* rhombohedral CaSi(BO3)2 (space group R-3, no. 148): DFT-r2SCAN formation energy -2.9 eV/atom
* rhombohedral Cs3Bi2V3O12 (space group R3c, no. 161), temperature: 300: Boltzmann equation in r2SCAN mean width of the phonons, as a share of their frequency, at 300 K by the Boltzmann equation in r2SCAN 15.25 %
* RbBaYWO6 (space group P4/nmm): DFT-r2SCAN formation energy -3.0 eV/atom
* ScTi2Ge2N6 (space group R-3m), spin-orbit: if heavy: DFT-r2SCAN phonon-limited resistivity at 300 K along the best direction in r2SCAN, with any correction for spin-orbit coupling 42.02 μΩ cm, ratio of the highest to the lowest resistivity by direction in r2SCAN, with any correction for spin-orbit coupling 224.09, phonon-limited resistivity at 77 K by Ziman's formula in r2SCAN, with any correction for spin-orbit coupling 3.98 μΩ cm, rise of the phonon-limited resistivity with temperature at 300 K in r2SCAN, with any correction for spin-orbit coupling 0.472 % per K, Drude lifetime of the electrons at 300 K in r2SCAN, with any correction for spin-orbit coupling 9.5 fs, plasma energy in r2SCAN, with any correction for spin-orbit coupling 2.86 eV